Task: estimate the PBE result for HfZrO4 in P21/c (remark: doubtful: it includes the strain energy of another functional's geometry).
Answer: energy of formation -3.5 eV per atom

Task: estimate the SCAN result for ordered RuGe0.75Si0.25 in R3.
Answer: energy of formation -0.4 eV per atom

Task: estimate the PBE+U result for rubidium calcium cobalt fluoride (Rb2CaCoF6) in P4/mmm.
Answer: energy of formation -3.2 eV per atom

Task: estimate the LDA result for hafnium titanium tantalum nitride (HfTiTaN3) in P-3m1 (P-3m1 chemical order, 33% hetero-pairs).
Answer: energy of formation -1.8 eV per atom